Computed values

At the DFT-r2SCAN level, one excess Pb atom in organosilicate low-k dielectric (SiCOH) with 1/4 of bridges as CH<sub>2</sub> (charge 0, mean over cells) (remark: the glass is a bond-switching model) shows a Q<sub>Bader</sub>(Pb) at the saddle point of the migration path of 0.68 e, a total magnetic moment at the transition state of migration of 0.0 μB, a Pb nearest-neighbor distance at the top of the migration barrier of 1.91 angstrom and an elastic strain energy of the glass network at the migration transition state of 3.13 eV.